crystal; space group; functional; result
Ca2Ni3Sn2; Pmma; DFT (r2SCAN); "interband ε2 (0.5 eV) 51; interband ε2 (0.75 eV) 31; interband ε2 (1 eV) 31; interband ε2 (1.25 eV) 29; interband ε2 (1.5 eV) 21; interband ε2 (2 eV) 14"
Nb2S; P4/nmm; r2SCAN+rVV10; "interband ε2 (0.5 eV) 67; interband ε2 (0.75 eV) 52; interband ε2 (1 eV) 48; interband ε2 (1.25 eV) 35; interband ε2 (1.5 eV) 29; interband ε2 (2 eV) 20"
Rh2GaP; P21/c; DFT (r2SCAN); "interband ε2 (3 eV) 14; interband ε2 (5 eV) 10"
AgPdSe4; P2/m; DFT (r2SCAN); "interband ε2 (0.5 eV) 19; interband ε2 (0.75 eV) 20; interband ε2 (1 eV) 29; interband ε2 (1.25 eV) 26; interband ε2 (1.5 eV) 19; interband ε2 (2 eV) 15"